Within r2SCAN, Ca5MnP4 (Cm) is found to have a per-atom electron population of the occupied Mn(3d) states of 5.5, a normalized first moment of the occupied Mn 3d projected density of states about the VBM of -2.68 eV, a per-atom electron population of the occupied P(3p) states of 4.9 and a normalized first moment of the occupied P 3p projected density of states about the VBM of -1.48 eV. Within r2SCAN, Sc6Fe2Bi (Immm) is found to have a per-atom electron population of the occupied Bi(6p) states of 4.0 and a mean energy of the filled bismuth 6p states measured from the Fermi level of -3.49 eV. Nb5Rh4Zn (P4/mmm) was studied in r2SCAN, where its per-atom electron population of the occupied Nb(4d) states equals 4.2, its mean energy of the filled niobium 4d states measured from the Fermi level equals -2.34 eV, its per-atom electron population of the occupied Rh(4d) states equals 8.2, its mean energy of the filled rhodium 4d states measured from the Fermi level equals -2.99 eV, its per-atom electron population of the occupied Zn(3d) states equals 9.9 and its mean energy of the filled zinc 3d states measured from the Fermi level equals -7.16 eV. CsBe2AcF8 (R-3) was studied in r2SCAN, where its per-atom electron population of the occupied F(2p) states equals 5.6 and its normalized first moment of the occupied F 2p projected density of states about the VBM equals -1.88 eV. C15H10O2 (P-1) was studied in r²SCAN+rVV10, where its per-atom electron population of the occupied C(2p) states equals 2.8, its normalized first moment of the occupied C 2p projected density of states about the VBM equals -4.59 eV, its per-atom electron population of the occupied H(1s) states equals 0.7, its normalized first moment of the occupied H 1s projected density of states about the VBM equals -5.66 eV, its per-atom electron population of the occupied O(2p) states equals 4.4 and its normalized first moment of the occupied O 2p projected density of states about the VBM equals -4.03 eV. La2PdZn3 (Fmmm) was studied in r2SCAN, where its per-atom electron population of the occupied La(5d) states equals 2.6, its mean energy of the filled lanthanum 5d states measured from the Fermi level equals -2.01 eV, its per-atom electron population of the occupied La(4f) states equals 0.2, its mean energy of the filled lanthanum 4f states measured from the Fermi level equals -1.44 eV, its per-atom electron population of the occupied Pd(4d) states equals 9.3 and its mean energy of the filled palladium 4d states measured from the Fermi level equals -3.13 eV. Within r²SCAN+rVV10, InSn2GeTe4 (P2/m) is found to have a per-atom electron population of the occupied In(5s) states of 1.5, a mean energy of the filled indium 5s states measured from the Fermi level of -4.66 eV, a per-atom electron population of the occupied In(5p) states of 1.6, a per-atom electron population of the occupied Sn(5s) states of 1.8, a mean energy of the filled tin 5s states measured from the Fermi level of -6.45 eV and a per-atom electron population of the occupied Sn(5p) states of 2.0. Sc5Al (Cmmm) was studied in r2SCAN, where its per-atom electron population of the occupied Sc(3d) states equals 1.9, its mean energy of the filled scandium 3d states measured from the Fermi level equals -1.03 eV, its per-atom electron population of the occupied Al(3p) states equals 2.8 and its mean energy of the filled aluminum 3p states measured from the Fermi level equals -1.84 eV. C12H10B2N2O2 (P21/c) was studied in r²SCAN+rVV10, where its per-atom electron population of the occupied C(2p) states equals 2.8, its normalized first moment of the occupied C 2p projected density of states about the VBM equals -4.97 eV, its per-atom electron population of the occupied H(1s) states equals 0.6, its normalized first moment of the occupied H 1s projected density of states about the VBM equals -6.34 eV, its per-atom electron population of the occupied B(2p) states equals 1.6 and its normalized first moment of the occupied B 2p projected density of states about the VBM equals -4.40 eV. SrLa2Se4 (I-42d) was studied in r²SCAN+rVV10, where its per-atom electron population of the occupied La(5d) states equals 1.8, its per-atom electron population of the occupied La(4f) states equals 0.2, its normalized first moment of the occupied La 4f projected density of states about the VBM equals -1.19 eV, its per-atom electron population of the occupied Se(4p) states equals 4.8 and its normalized first moment of the occupied Se 4p projected density of states about the VBM equals -1.78 eV. Cu3Pt3S8 (R-3m) was studied in r2SCAN, where its per-atom electron population of the occupied Cu(3d) states equals 9.6, its mean energy of the filled copper 3d states measured from the Fermi level equals -2.54 eV, its per-atom electron population of the occupied Pt(5d) states equals 8.2, its mean energy of the filled platinum 5d states measured from the Fermi level equals -4.74 eV, its per-atom electron population of the occupied S(3p) states equals 4.6 and its mean energy of the filled sulfur 3p states measured from the Fermi level equals -4.27 eV. Within r2SCAN, CoNi2Be3 (Cmmm) is found to have a per-atom electron population of the occupied Co(3d) states of 7.9, a mean energy of the filled cobalt 3d states measured from the Fermi level of -1.67 eV, a per-atom electron population of the occupied Ni(3d) states of 8.8 and a mean energy of the filled nickel 3d states measured from the Fermi level of -2.30 eV. Within r2SCAN, NiSbTe (P21/c) is found to have a per-atom electron population of the occupied Te(5s) states of 1.9, a mean energy of the filled tellurium 5s states measured from the Fermi level of -12.05 eV, a per-atom electron population of the occupied Te(5p) states of 4.2 and a mean energy of the filled tellurium 5p states measured from the Fermi level of -3.88 eV. Within r2SCAN, ScZrFe4 (F-43m) is found to have a per-atom electron population of the occupied Sc(3d) states of 1.9, a mean energy of the filled scandium 3d states measured from the Fermi level of -1.82 eV, a per-atom electron population of the occupied Zr(4d) states of 3.2, a mean energy of the filled zirconium 4d states measured from the Fermi level of -2.16 eV, a per-atom electron population of the occupied Fe(3d) states of 6.8 and a mean energy of the filled iron 3d states measured from the Fermi level of -2.39 eV. Rb3Y2PaS6 (C2/m) was studied in r²SCAN+rVV10, where its per-atom electron population of the occupied S(3p) states equals 4.8 and its mean energy of the filled sulfur 3p states measured from the Fermi level equals -4.38 eV. Within r2SCAN, ScTiAl2 (P4/mmm) is found to have a per-atom electron population of the occupied Sc(3d) states of 2.0, a mean energy of the filled scandium 3d states measured from the Fermi level of -1.72 eV, a per-atom electron population of the occupied Ti(3d) states of 2.9, a mean energy of the filled titanium 3d states measured from the Fermi level of -1.45 eV, a per-atom electron population of the occupied Al(3p) states of 2.4 and a mean energy of the filled aluminum 3p states measured from the Fermi level of -2.73 eV. Within r2SCAN, Y2Cu7Ga3 (P2/m) is found to have a per-atom electron population of the occupied Ga(4p) states of 2.7 and a mean energy of the filled gallium 4p states measured from the Fermi level of -3.32 eV. Within r2SCAN, YCo6Sn6 (P6/mmm) is found to have a per-atom electron population of the occupied Sn(5p) states of 2.9 and a mean energy of the filled tin 5p states measured from the Fermi level of -3.88 eV. Within r2SCAN, SnAs3 (R-3m) is found to have a per-atom electron population of the occupied As(4p) states of 3.3 and a mean energy of the filled arsenic 4p states measured from the Fermi level of -3.68 eV. C12H11CuIN3O (P-1) was studied in r²SCAN+rVV10, where its per-atom electron population of the occupied N(2p) states equals 3.1, its normalized first moment of the occupied N 2p projected density of states about the VBM equals -5.91 eV, its per-atom electron population of the occupied H(1s) states equals 0.6, its normalized first moment of the occupied H 1s projected density of states about the VBM equals -7.20 eV, its per-atom electron population of the occupied I(5p) states equals 5.6 and its normalized first moment of the occupied I 5p projected density of states about the VBM equals -2.22 eV. Within r²SCAN+rVV10, Pb(IO3)2 (Pbcn) is found to have a per-atom electron population of the occupied O(2p) states of 4.9 and a normalized first moment of the occupied O 2p projected density of states about the VBM of -2.50 eV. Cu5Au (Cm) was studied in r2SCAN, where its per-atom electron population of the occupied Cu(3d) states equals 9.8, its mean energy of the filled copper 3d states measured from the Fermi level equals -2.81 eV, its per-atom electron population of the occupied Au(5d) states equals 9.7 and its mean energy of the filled gold 5d states measured from the Fermi level equals -5.23 eV. Within r²SCAN+rVV10, In2Sn2S3 (C2/c) is found to have a per-atom electron population of the occupied In(5s) states of 1.5, a mean energy of the filled indium 5s states measured from the Fermi level of -4.46 eV, a per-atom electron population of the occupied In(5p) states of 1.3, a per-atom electron population of the occupied Sn(5s) states of 1.7, a mean energy of the filled tin 5s states measured from the Fermi level of -6.63 eV and a per-atom electron population of the occupied Sn(5p) states of 1.8. C6H5FN2O4 (Pc) was studied in r²SCAN+rVV10, where its per-atom electron population of the occupied N(2p) states equals 3.3, its normalized first moment of the occupied N 2p projected density of states about the VBM equals -5.76 eV, its per-atom electron population of the occupied F(2p) states equals 5.2 and its normalized first moment of the occupied F 2p projected density of states about the VBM equals -5.70 eV. Within r²SCAN+rVV10, Ca6Pb2NCl (Fm-3m) is found to have a per-atom electron population of the occupied Pb(6s) states of 1.8, a normalized first moment of the occupied Pb 6s projected density of states about the VBM of -8.33 eV, a per-atom electron population of the occupied Pb(6p) states of 4.4, a normalized first moment of the occupied Pb 6p projected density of states about the VBM of -1.55 eV, a per-atom electron population of the occupied N(2p) states of 4.9 and a normalized first moment of the occupied N 2p projected density of states about the VBM of -3.37 eV. Within r²SCAN+rVV10, TiP2S8Cl2 (P21/c) is found to have a per-atom electron population of the occupied Ti(3d) states of 2.5, a per-atom electron population of the occupied P(3p) states of 2.8, a per-atom electron population of the occupied S(3p) states of 4.3, a per-atom electron population of the occupied Cl(3p) states of 5.4 and a normalized first moment of the occupied Cl 3p projected density of states about the VBM of -2.35 eV. Ag2TiTeO6 (R3) was studied in r2SCAN, where its per-atom electron population of the occupied Ag(4d) states equals 9.9, its normalized first moment of the occupied Ag 4d projected density of states about the VBM equals -1.38 eV, its per-atom electron population of the occupied Ti(3d) states equals 1.9, its normalized first moment of the occupied Ti 3d projected density of states about the VBM equals -3.87 eV, its per-atom electron population of the occupied Te(5s) states equals 0.7 and its normalized first moment of the occupied Te 5s projected density of states about the VBM equals -10.13 eV. Rb2K3TeO6 (C2/m) was studied in r2SCAN, where its per-atom electron population of the occupied Rb(4p) states equals 5.9, its mean energy of the filled rubidium 4p states measured from the Fermi level equals -9.73 eV, its per-atom electron population of the occupied K(3p) states equals 6.0, its mean energy of the filled potassium 3p states measured from the Fermi level equals -12.80 eV, its per-atom electron population of the occupied Te(5s) states equals 0.7 and its mean energy of the filled tellurium 5s states measured from the Fermi level equals -8.42 eV. K2Ti2Sn2O7 (P-3m1) was studied in r2SCAN, where its per-atom electron population of the occupied Sn(5p) states equals 1.3, its normalized first moment of the occupied Sn 5p projected density of states about the VBM equals -2.92 eV, its per-atom electron population of the occupied O(2p) states equals 5.0 and its normalized first moment of the occupied O 2p projected density of states about the VBM equals -3.20 eV. Ca3Al2TiSi3O13F2 (P-1) was studied in r2SCAN, where its per-atom electron population of the occupied O(2p) states equals 5.2, its normalized first moment of the occupied O 2p projected density of states about the VBM equals -2.23 eV, its per-atom electron population of the occupied F(2p) states equals 5.7 and its normalized first moment of the occupied F 2p projected density of states about the VBM equals -5.20 eV. Within r2SCAN, ScHf2TiN4 (P2/m) is found to have a per-atom electron population of the occupied Sc(3d) states of 1.6, a mean energy of the filled scandium 3d states measured from the Fermi level of -4.33 eV, a per-atom electron population of the occupied Hf(5d) states of 2.3, a mean energy of the filled hafnium 5d states measured from the Fermi level of -4.97 eV, a per-atom electron population of the occupied Ti(3d) states of 2.5 and a mean energy of the filled titanium 3d states measured from the Fermi level of -3.30 eV. Nb10Ga6C (P-31m) was studied in r2SCAN, where its per-atom electron population of the occupied Nb(4d) states equals 4.2, its mean energy of the filled niobium 4d states measured from the Fermi level equals -2.09 eV, its per-atom electron population of the occupied Ga(4s) states equals 1.0, its mean energy of the filled gallium 4s states measured from the Fermi level equals -6.82 eV, its per-atom electron population of the occupied Ga(4p) states equals 2.3 and its mean energy of the filled gallium 4p states measured from the Fermi level equals -2.48 eV.